Calculated properties

At the DFT (r2SCAN) level, LiSH (lithium hydrosulfide) (Pmc2<sub>1</sub>) shows an EFG V<sub>zz</sub> (Li) of -0.018 ×10²¹ V/m², a (V<sub>xx</sub> − V<sub>yy</sub>)/V<sub>zz</sub> at the Li site of 0.99, a magnitude of e²qQ/h at the Li site of 0.017 MHz and a highest nuclear quadrupole resonance frequency of lithium of 0.010 MHz. At the r2SCAN shifted to the HSE06 gap+SOC level, Pb4HgBr8 (C2/m) shows an index of refraction at 589 nm along a principal axis tilted 66° from a of 2.44, a RI at 589 nm (along b) of 2.53 and a principal index of refraction at λ = 589 nm with vibration direction 16° from c of 2.56.